Simulation summary

Calculations on the (10-10) surface of ZrCrGe in P-62m (17.5 Å film) with PBEsol yield an average distance from each atom to its closest neighbor of 2.576 angstrom, a slab thickness d between the centres of the outermost atoms of 16.10 angstrom and a minimum nearest-neighbour distance of 2.429 angstrom.

With r²SCAN, we obtain for BaRh2Zn(11-20) surface in R3m, rhombohedral (film 6.6 angstroms in thickness) an average distance from each atom to its closest neighbor of 2.608 angstrom, a slab thickness d between the centres of the outermost atoms of 5.012 angstrom and a minimum nearest-neighbour distance of 2.412 angstrom.